First-principles data

## orthorhombic Ba2IrO3 [Immm]
r2SCAN+rVV10 results
formation enthalpy: -2.17 eV/atom

## Pb3ZrTiSnO9 [Cm]
MACE-MPA-0 (machine-learned potential) results
formation enthalpy: -2.20 eV/atom

## monoclinic Pb6S5 [C2/m]
N12 results
remark: doubtful: it includes the strain energy of another functional's geometry
formation enthalpy: -0.30 eV/atom

## D0a MoNi3
DFT-HSE06 results
remark: doubtful: it includes the strain energy of another functional's geometry
formation enthalpy: 0.08 eV/atom

## Cu2ZrSSeTe [C2/m]
r2SCAN+rVV10 results
remark: doubtful: it includes the strain energy of another functional's geometry
formation enthalpy: -0.85 eV/atom

## Ag4TeSe3S2 [Cm]
WC results
remark: doubtful: it includes the strain energy of another functional's geometry
formation enthalpy: -0.04 eV/atom

## La2Pt8NiPd [P-6m2]
LAK results
remark: doubtful: it includes the strain energy of another functional's geometry
formation enthalpy: -0.76 eV/atom

## tetragonal MgIr4 [I4/m]
DFT-HSE06 results
remark: doubtful: it includes the strain energy of another functional's geometry
formation enthalpy: -0.16 eV/atom

## triclinic Mg3ZnGe2Si2O12 [P1]
MACE-MPA-0+D3(BJ) (machine-learned potential) results
formation enthalpy: -2.55 eV/atom

## orthorhombic Ga3Al3P2As4 [Pmm2]
DFT-HSE06 results
formation enthalpy: -0.57 eV/atom

## trigonal HfTi2Se6 [P-31m], isolated sheet, 1 layer
GAM results
remark: doubtful: it includes the strain energy of another functional's geometry
formation enthalpy: -0.69 eV/atom

## orthorhombic Mn3Fe6SiGe2 [Immm]
DFT-PBEsol results
formation enthalpy: -0.25 eV/atom

## hexagonal Ni2Si [P-62m]
DFT-HSE06 results
remark: doubtful: it includes the strain energy of another functional's geometry
formation enthalpy: -0.57 eV/atom
observed: Ni2Si (anti-PbCl2 type, low-temperature form, Pnma): formation enthalpy = -132 kJ/mol (298 K)

## monoclinic SnGeB4O6F4 [Cm]
r2SCAN+rVV10 results
formation enthalpy: -2.54 eV/atom

## AsTe2 [P-3m1]
DFT-HSE06 results
remark: doubtful: it includes the strain energy of another functional's geometry
formation enthalpy: 0.13 eV/atom

## rhombohedral Ba2SrCa [R3m]
DFT-r2SCAN results
formation enthalpy: 0.05 eV/atom